## Mg2Al2S2Se3, neutral missing Se atom (v_Se) (3-fold site) in a sheet, 36-atom supercell
HSE06 results
VBM depth below vacuum: 5.32 eV

## K2CdCl4 (space group C2/m), (100) facet, t_film = 11.5 Å
LDA results
VBM depth below vacuum: 6.41 eV

## In5Cl3I2 (space group C2/m), (010) surface, 4.8 Å film
EV93 results
VBM depth below vacuum: 4.84 eV

## Zr4SnSe10, sheet
optPBE-vdW results
VBM depth below vacuum: 5.97 eV